Calculated properties

HSE06 run on interstitial O atom in the vicinity of the a-HfO2/a-SiO2 interface, d = 1.3 Å into a-HfO2 (interface 1), coordination 3 Hf for charge +1 and 1 Hf + 1 Si for charge -2 (remark: one site in one model; the glass itself may hold the carrier; the defect moves or rebonds away from this site; this method missed its lab check) finished: (+1/0) charge transition level above the VBM of amorphous HfO2 = 0.33 eV, CTL (+1/0) depth below the a-HfO2 CBM = 5.22 eV, (+1/0) charge transition level above the VBM of amorphous SiO2 = 1.15 eV, CTL (+1/0) depth below the a-SiO2 CBM = 6.33 eV
r²SCAN run on interstitial H atom in the vicinity of the a-HfO2/a-Al2O3 interface, 1.1 Å from interface 1 in a-Al2O3, bonded to 1 O for q = +1 and to 1 Al + 1 Hf for q = -1 (remark: one site in one model; its depth differs with its charge; the same calculation in HSE06 missed its lab check) finished: (+1/-1) charge transition level above the VBM of amorphous HfO2 = 2.95 eV